Calculated properties

compound & system & functional & remark & area share of the (111) faces [%] & area share of the (100) faces [%] & area share of the (110) faces [%] \\
\hline
Wulff shape of cubic (fluorite, Fm-3m) CeO2 & with water at a chemical potential of -1.0 eV from a free molecule's energy at 0 K, built from the faces (100), (110), (111) & r2SCAN+rVV10 & not checked against measurements & 64 & 36 & 0.0 \\